| crystal | space group | case | functional | remark | total spin moment per cell [Bohr magnetons] | maximum atom-resolved spin moment [Bohr magnetons] |
|---|---|---|---|---|---|---|
| ScAlO3 perovskite | Pnma | Mn substituting for Sc, 1 in 8 | r2SCAN+rVV10 | doubtful: the cell isn't fully relaxed | 4 | 3.487 |